Simulation summary

Calculations on a Ga atom (bonded to 5 O at 1.85 to 2.11 Å) in amorphous Ga-Zn oxide (Ga:Zn = 2:1) (defect-free, quenched sample 5) with r2SCAN with semicore states (remark: such values missed their lab check; a learned potential made the glass) yield a C_Q (e²qQ/h) of ⁷¹Ga of -22.8 MHz.
Calculations on a Ga atom (bonded to 4 O; 2.67 Å from the defect) at interstitial H (charge -1; as H on metal; nearest metals Ga at 1.5 Å, Ga at 2.6 Å, Ga at 2.7 Å, In at 2.8 Å and Ga at 3.1 Å) in amorphous InGaO_x (In/Ga = 1/5) with DFT-r2SCAN (remark: such values missed their lab check; a learned potential made the glass; usually not the lowest form at this charge; includes a lasting rearrangement of the glass) yield a C_Q (e²qQ/h) of ⁷¹Ga of 19.7 MHz and a ηQ of 0.67.
With LAK on r2SCAN geometries, we obtain for a Ga atom (bonded to 4 O at 1.81 to 1.87 Å) (the higher in coupling of 2 such) in a-In–Ga–Zn–O with cation ratio In:Ga:Zn = 2:3:1 (defect-free, quenched sample 4) (remark: such values missed their lab check; a learned potential made the glass) a C_Q (e²qQ/h) of ⁷¹Ga of 19.5 MHz.
Calculations on a Ga atom (neighbours O at 1.83, 1.85 and 1.86 Å; H at 1.71 Å; nearest metal In at 3.04 Å; 1.71 Å from the defect) at an O vacancy holding one H (charge +1; as H on metal; the missing O was bonded to 2 Ga and 1 Zn; nearest metals Ga at 1.9 Å, Ga at 1.9 Å, Zn at 2.3 Å, Zn at 3.6 Å and Zn at 3.7 Å) in a-In–Ga–Zn–O with cation ratio In:Ga:Zn = 1:4:1 with HSE06 on r2SCAN geometries (remark: such values missed their lab check; a learned potential made the glass) yield a C_Q (e²qQ/h) of ⁷¹Ga of 13.6 MHz and a ηQ of 0.72.
Calculations on a Ga atom (bonded to 5 O; to 4 O without the defect; 3.69 Å from the defect) at an O vacancy (charge +2; the missing O was bonded to 3 Ga; nearest metals Ga at 2.0 Å, Ga at 2.2 Å, Ga at 2.6 Å, Ga at 3.1 Å and Ga at 3.4 Å) in Ga2O3 in the amorphous state with DFT-r2SCAN (remark: such values missed their lab check; a learned potential made the glass) yield a C_Q (e²qQ/h) of ⁷¹Ga of 11.4 MHz and a ηQ of 0.73.
With DFT-r2SCAN, we obtain for a Ga atom (bonded to 4 O; 3.86 Å from the defect) at an O vacancy (charge +2; the missing O was bonded to 1 In and 2 Ga; nearest metals Ga at 2.1 Å, In at 2.1 Å, Ga at 2.2 Å, Ga at 2.6 Å and Ga at 3.4 Å) in amorphous InGaO_x (In/Ga = 1/2) (remark: such values missed their lab check; a learned potential made the glass) a C_Q (e²qQ/h) of ⁷¹Ga of 21.6 MHz and a ηQ of 0.51.
Calculations on a Ga atom (bonded to 4 O; 3.96 Å from the defect) at interstitial H (charge -1; as H on metal; nearest metals Zn at 1.6 Å, Ga at 1.7 Å, Ga at 3.0 Å, Ga at 3.1 Å and Ga at 3.6 Å) in amorphous GaZnO_x (Ga/Zn = 5/1) with LAK on r2SCAN geometries (remark: such values missed their lab check; a learned potential made the glass; usually not the lowest form at this charge) yield a C_Q (e²qQ/h) of ⁷¹Ga of -22.8 MHz.
Calculations on a Ga atom (with a share of the trapped electrons; neighbours O at 1.87, 1.88 and 2.03 Å; H at 1.99 Å; nearest metal Zn at 2.40 Å; 1.72 Å from the defect) at an O vacancy holding one H (charge -1; as H on metal; the missing O was bonded to 2 Ga and 1 Zn; nearest metals Ga at 1.7 Å, Ga at 2.0 Å, Zn at 2.2 Å, Ga at 3.6 Å and Ga at 3.6 Å) in amorphous GaZnO_x (Ga/Zn = 1/1) with DFT-r2SCAN (remark: such values missed their lab check; a learned potential made the glass; metals trap two of the electrons) yield a C_Q (e²qQ/h) of ⁷¹Ga of 20.6 MHz and a ηQ of 0.77.